Q: What does r2SCAN+rVV10 with HSE06 band edges give for P42/nmc HfO2(001) on P63/mmc BN(0001)?
A: The E_v(film) - E_v(substrate) is -2.25 eV and the E_c(film) - E_c(substrate) is -1.47 eV.

Q: What does r2SCAN+rVV10 with HSE06 band edges give for the hexagonal CdS(0001)A/NiTiO3(0001) heterojunction?
A: The E_v(film) - E_v(substrate) is 0.55 eV and the E_c(film) - E_c(substrate) is -1.43 eV.

Task: estimate the r2SCAN+rVV10 with HSE06 band edges result for the CdZnTe2(001) [zincblende (100)]/Ge(100) heterojunction.
Answer: E_v(film) - E_v(substrate) -0.98 eV and E_c(film) - E_c(substrate) -0.12 eV

Task: estimate the r2SCAN+rVV10 with HSE06 band edges result for Pnma Ca2SiO4(100) on P41212 SiO2(100).
Answer: E_v(film) - E_v(substrate) 1.26 eV and E_c(film) - E_c(substrate) -0.37 eV

Task: estimate the r2SCAN+rVV10 with HSE06 band edges result for the SiS2(110)/Ba2ZrO4(110) heterojunction.
Answer: E_v(film) - E_v(substrate) -0.93 eV and E_c(film) - E_c(substrate) -1.66 eV

Task: estimate the r2SCAN+rVV10 with HSE06 band edges result for the Ba2In2O5(100)/CrN(100) heterojunction.
Answer: E_v(film) - E_v(substrate) 0.22 eV and E_c(film) - E_c(substrate) 0.78 eV

Q: What does r2SCAN+rVV10 with HSE06 band edges give for the LaLuO3(100)/Ca3PN(110) heterojunction?
A: The E_v(film) - E_v(substrate) is -3.61 eV and the E_c(film) - E_c(substrate) is 1.33 eV.

Task: estimate the r2SCAN+rVV10 result for F-43m CuBr(110) on F-43m ZnS(110) (remark: not checked against measurements).
Answer: E_v(film) - E_v(substrate) 1.49 eV and E_c(film) - E_c(substrate) -0.36 eV